When Ag3TeSe [R32] is calculated with DFT (r2SCAN), the modulus of elasticity in shear is 15.7 GPa, the E-modulus is 42.7 GPa, the Poisson's ratio ν is 0.36, the ρ is 7.46 g cm⁻³, the bulk modulus is 50.6 GPa and the universal elastic anisotropy index is 0.24.

When Ta4NbIn [C2/m] is calculated with DFT (r2SCAN), the modulus of elasticity in shear is 69.0 GPa, the E-modulus is 183 GPa, the Poisson's ratio ν is 0.33, the ρ is 13.9 g cm⁻³, the bulk modulus is 179 GPa and the universal elastic anisotropy index is 0.46.

When LaYIn2Se4 [P2/m] is calculated with r²SCAN+rVV10, the modulus of elasticity in shear is 22.2 GPa, the E-modulus is 56.3 GPa, the Poisson's ratio ν is 0.27, the ρ is 5.42 g cm⁻³, the bulk modulus is 40.3 GPa and the universal elastic anisotropy index is 0.78.

When TiNb5C6 [C2/m] is calculated with DFT (r2SCAN), the modulus of elasticity in shear is 213 GPa, the E-modulus is 518 GPa, the Poisson's ratio ν is 0.22, the ρ is 7.30 g cm⁻³, the bulk modulus is 305 GPa and the universal elastic anisotropy index is 0.14.

We ran DFT (r2SCAN) on Ta2Pt9Al [P4/mmm] and found that its modulus of elasticity in shear is 99.0 GPa, its E-modulus is 264 GPa, its Poisson's ratio ν is 0.33, its ρ is 19.3 g cm⁻³, its bulk modulus is 265 GPa and its universal elastic anisotropy index is 0.14.

When Mg3Zr2Ga3 [Pmmm] is calculated with DFT (r2SCAN), the modulus of elasticity in shear is 61.0 GPa, the E-modulus is 147 GPa, the Poisson's ratio ν is 0.21, the ρ is 5.18 g cm⁻³, the bulk modulus is 83.1 GPa and the universal elastic anisotropy index is 0.19.

We ran r²SCAN+rVV10 on Ag2AuAsTe4 [P2/m] and found that its modulus of elasticity in shear is 22.9 GPa, its E-modulus is 59.8 GPa, its Poisson's ratio ν is 0.31, its ρ is 8.22 g cm⁻³, its bulk modulus is 49.7 GPa and its universal elastic anisotropy index is 1.3.

We ran DFT (r2SCAN) on LiY3Si2O8F2 [C2/c] and found that its modulus of elasticity in shear is 68.0 GPa, its E-modulus is 171 GPa, its Poisson's ratio ν is 0.26, its ρ is 4.36 g cm⁻³, its bulk modulus is 116 GPa and its universal elastic anisotropy index is 0.11.

We ran DFT (r2SCAN) on ZnMnGa4S8 [C2] and found that its modulus of elasticity in shear is 27.9 GPa, its E-modulus is 70.1 GPa, its Poisson's ratio ν is 0.26, its ρ is 3.64 g cm⁻³, its bulk modulus is 47.6 GPa and its universal elastic anisotropy index is 0.97.

We ran DFT (r2SCAN) on ZnZr8N4 [I4/m] and found that its modulus of elasticity in shear is 70.3 GPa, its E-modulus is 182 GPa, its Poisson's ratio ν is 0.29, its ρ is 6.71 g cm⁻³, its bulk modulus is 145 GPa and its universal elastic anisotropy index is 2.7.

We ran DFT (r2SCAN) on ScPdGa [P-62m] and found that its modulus of elasticity in shear is 38.0 GPa, its E-modulus is 103 GPa, its Poisson's ratio ν is 0.35, its ρ is 7.13 g cm⁻³, its bulk modulus is 114 GPa and its universal elastic anisotropy index is 1.1.

We ran DFT (r2SCAN) on ordered Sr0.5Ca0.5PdP [P-3m1] and found that its modulus of elasticity in shear is 36.9 GPa, its E-modulus is 96.5 GPa, its Poisson's ratio ν is 0.31, its ρ is 5.32 g cm⁻³, its bulk modulus is 79.2 GPa and its universal elastic anisotropy index is 0.40.

When Co2MoGa [P4/mmm] is calculated with DFT (r2SCAN), the modulus of elasticity in shear is 104 GPa, the E-modulus is 260 GPa, the Poisson's ratio ν is 0.25, the ρ is 9.41 g cm⁻³, the bulk modulus is 171 GPa and the universal elastic anisotropy index is 1.0.

We ran DFT (r2SCAN) on Hf6GaSn2 [P-62m] and found that its modulus of elasticity in shear is 70.5 GPa, its E-modulus is 178 GPa, its Poisson's ratio ν is 0.26, its ρ is 11.9 g cm⁻³, its bulk modulus is 123 GPa and its universal elastic anisotropy index is 0.29.

When KNi2In9 [P6/mmm] is calculated with DFT (r2SCAN), the modulus of elasticity in shear is 24.7 GPa, the E-modulus is 63.9 GPa, the Poisson's ratio ν is 0.29, the ρ is 6.88 g cm⁻³, the bulk modulus is 50.8 GPa and the universal elastic anisotropy index is 0.15.

We ran r²SCAN+rVV10 on C14H11NO2 [P-1] and found that its modulus of elasticity in shear is 6.7 GPa, its E-modulus is 17.5 GPa, its Poisson's ratio ν is 0.30, its ρ is 1.53 g cm⁻³, its bulk modulus is 13.2 GPa and its universal elastic anisotropy index is 7.1.

We ran DFT (r2SCAN) on Ta4ZnGa [P4/mcc] and found that its modulus of elasticity in shear is 128 GPa, its E-modulus is 316 GPa, its Poisson's ratio ν is 0.24, its ρ is 14.3 g cm⁻³, its bulk modulus is 202 GPa and its universal elastic anisotropy index is 0.19.

When TiRhCuAl [F-43m] is calculated with DFT (r2SCAN), the modulus of elasticity in shear is 60.7 GPa, the E-modulus is 164 GPa, the Poisson's ratio ν is 0.35, the ρ is 7.25 g cm⁻³, the bulk modulus is 179 GPa and the universal elastic anisotropy index is 1.6.

In the lab, Ca3Al2O6 (Pa-3) shows a Young's modulus of 145 GPa and a density of 3.03 g/cm³. We ran DFT (r2SCAN) on Ca3Al2O6 [I4/mmm] and found that its modulus of elasticity in shear is 79.2 GPa, its E-modulus is 202 GPa, its Poisson's ratio ν is 0.28, its ρ is 3.56 g cm⁻³, its bulk modulus is 149 GPa and its universal elastic anisotropy index is 2.1.

In the lab, Pd5Si (monoclinic, P21) shows a density of 10.76 g/cm³ (calculated from X-ray cell). We ran DFT (r2SCAN) on Pd5Si [C2/m] and found that its modulus of elasticity in shear is 46.7 GPa, its E-modulus is 129 GPa, its Poisson's ratio ν is 0.38, its ρ is 10.7 g cm⁻³, its bulk modulus is 175 GPa and its universal elastic anisotropy index is 1.0.

Experiment gives ScC (hexagonal) a density of 3.577 g/cm³ (X-ray). We ran DFT (r2SCAN) on ScC [Pnma] and found that its modulus of elasticity in shear is 103 GPa, its E-modulus is 254 GPa, its Poisson's ratio ν is 0.24, its ρ is 3.81 g cm⁻³, its bulk modulus is 161 GPa and its universal elastic anisotropy index is 0.12.

When Ba2(CO3)F2 [Pbcn] is calculated with DFT (r2SCAN), the modulus of elasticity in shear is 23.6 GPa, the E-modulus is 62.6 GPa, the Poisson's ratio ν is 0.32, the ρ is 4.82 g cm⁻³, the bulk modulus is 57.0 GPa and the universal elastic anisotropy index is 0.33.

We ran DFT (r2SCAN) on Zr2In9 [P-3m1] and found that its modulus of elasticity in shear is 26.3 GPa, its E-modulus is 69.2 GPa, its Poisson's ratio ν is 0.32, its ρ is 7.62 g cm⁻³, its bulk modulus is 60.6 GPa and its universal elastic anisotropy index is 0.24.

Experiment gives Zr2InN (hexagonal, P63/mmc) a density of 7.53 g/cm³ (X-ray density). When Zr2InN [R-3m] is calculated with DFT (r2SCAN), the modulus of elasticity in shear is 77.3 GPa, the E-modulus is 196 GPa, the Poisson's ratio ν is 0.27, the ρ is 7.39 g cm⁻³, the bulk modulus is 139 GPa and the universal elastic anisotropy index is 0.62.

When C12H12Br2N2Zn [P-1] is calculated with r²SCAN+rVV10, the modulus of elasticity in shear is 4.7 GPa, the E-modulus is 12.9 GPa, the Poisson's ratio ν is 0.36, the ρ is 2.05 g cm⁻³, the bulk modulus is 13.7 GPa and the universal elastic anisotropy index is 2.3.

We ran DFT (r2SCAN) on MgTiAu4 [P4/mmm] and found that its modulus of elasticity in shear is 39.5 GPa, its E-modulus is 108 GPa, its Poisson's ratio ν is 0.36, its ρ is 13.8 g cm⁻³, its bulk modulus is 130 GPa and its universal elastic anisotropy index is 4.0.

We ran DFT (r2SCAN) on Cu2CdSiSe2S2 [C2] and found that its modulus of elasticity in shear is 28.5 GPa, its E-modulus is 75.8 GPa, its Poisson's ratio ν is 0.33, its ρ is 4.92 g cm⁻³, its bulk modulus is 73.8 GPa and its universal elastic anisotropy index is 0.83.

We ran DFT (r2SCAN) on SrMgPdZn [R3m] and found that its modulus of elasticity in shear is 17.7 GPa, its E-modulus is 46.9 GPa, its Poisson's ratio ν is 0.32, its ρ is 4.81 g cm⁻³, its bulk modulus is 41.7 GPa and its universal elastic anisotropy index is 0.66.

We ran DFT (r2SCAN) on Sc4BiSb2Se [P2/m] and found that its modulus of elasticity in shear is 43.3 GPa, its E-modulus is 108 GPa, its Poisson's ratio ν is 0.25, its ρ is 5.99 g cm⁻³, its bulk modulus is 71.0 GPa and its universal elastic anisotropy index is 0.67.

We ran r²SCAN+rVV10 on K2CuVSe4 [Fddd] and found that its modulus of elasticity in shear is 11.4 GPa, its E-modulus is 29.5 GPa, its Poisson's ratio ν is 0.30, its ρ is 3.95 g cm⁻³, its bulk modulus is 22.7 GPa and its universal elastic anisotropy index is 1.8.

When C4H10Cl2FeN2 [C2/c] is calculated with r²SCAN+rVV10, the modulus of elasticity in shear is 11.4 GPa, the E-modulus is 29.3 GPa, the Poisson's ratio ν is 0.28, the ρ is 1.86 g cm⁻³, the bulk modulus is 20.3 GPa and the universal elastic anisotropy index is 1.1.

We ran DFT (r2SCAN) on Ca3Pd7Zn2 [R-3m] and found that its modulus of elasticity in shear is 40.1 GPa, its E-modulus is 107 GPa, its Poisson's ratio ν is 0.33, its ρ is 7.57 g cm⁻³, its bulk modulus is 106 GPa and its universal elastic anisotropy index is 0.51.